[rev-vdW-DF2] BF2 adsorbed on the Mo (321) facet: shortest bond from adsorbate B to surface Mo = 2.28 Å, shortest bond from adsorbate F to surface Mo = 2.48 Å, longest F-B bond length within the adsorbate = 1.42 Å